## HfZrTa2Si2, thin (100)-oriented layer, ≈8-Å-thick layer
GGA-PBEsol results
average DOS within approximately ±0.2 eV of the Fermi level: 1.010 states/eV per atom

## V4CrCo (110) surface (P4/mmm), 8.2 Å thick
LDA results
average DOS within approximately ±0.2 eV of the Fermi level: 1.294 states/eV per atom

## LaPt2Zn4 (P42/mnm), (100) surface, 11.3 Å film
WC results
remark: doubtful
average DOS within approximately ±0.2 eV of the Fermi level: 0.574 states/eV per atom

## WRu3Al2 (P4/mmm)
r²SCAN results
average DOS within approximately ±0.2 eV of the Fermi level: 0.502 states/eV per atom

## BaNiSi (100) surface (P4/nmm), 10.0 Å thick
GGA-PBEsol results
average DOS within approximately ±0.2 eV of the Fermi level: 0.791 states/eV per atom

## Ag2AsSe3 (010) surface (Imm2), 6.0 Å thick
SG4 results
remark: doubtful
average DOS within approximately ±0.2 eV of the Fermi level: 0.464 states/eV per atom

## MoAs2 (C2/m), (010) surface, 9.8 Å film
GGA-PBEsol results
average DOS within approximately ±0.2 eV of the Fermi level: 0.539 states/eV per atom

## ScZrSi (100) surface (P4/nmm), 4.0 Å thick
SOGGA results
average DOS within approximately ±0.2 eV of the Fermi level: 1.682 states/eV per atom

## Y2PtGa2 (C2/m)
vdW-DF3-opt2 results
average DOS within approximately ±0.2 eV of the Fermi level: 0.660 states/eV per atom

## MoPd2 (R-3m), (0001) surface, 20.2 Å film
GGA-PBEsol results
average DOS within approximately ±0.2 eV of the Fermi level: 1.081 states/eV per atom

## Ta2Ni2GeSi (110) surface (Pmc21), 9.8 Å thick
BEEF-vdW results
average DOS within approximately ±0.2 eV of the Fermi level: 0.828 states/eV per atom

## TiNb3C2As2 (11-20) surface (P3m1), 6.5 Å thick
r2SCAN+rVV10 results
average DOS within approximately ±0.2 eV of the Fermi level: 0.494 states/eV per atom

## MgFe2 (10-10) surface (P63/mmc), 8.3 Å thick
HSE12 results
average DOS within approximately ±0.2 eV of the Fermi level: 0.232 states/eV per atom
spin polarization around the Fermi energy: 32.31 %
maximum local spin moment: 3.216 μ_B

## Sc2HfZn6 (10-10) surface (P6/mmm), 19.3 Å thick
optB88-vdW results
average DOS within approximately ±0.2 eV of the Fermi level: 0.817 states/eV per atom

## Nb3Te2 (I4/mmm), sheet, 2 layers
r2SCAN+D3(BJ) results
average DOS within approximately ±0.2 eV of the Fermi level: 0.458 states/eV per atom

## Pt8Ni (I4/mmm)
PBEsol+SOC results
average DOS within approximately ±0.2 eV of the Fermi level: 1.605 states/eV per atom
maximum local spin moment: 0.634 μ_B
maximum absolute m_orb over all atomic sites: 0.029 μ_B